Simulation summary

With r²SCAN+rVV10, we obtain for 2H-VS2 (space group P63/mmc) a density ρ of 3.595 g/cm^3, an average nearest-neighbor distance ⟨dNN⟩ of 2.356 Å, a length of lattice vector a of 3.174 Å, a lattice parameter c of 12.18 Å and a ⟨dNN⟩ (S site, 3-fold coordination) of 2.356 Å.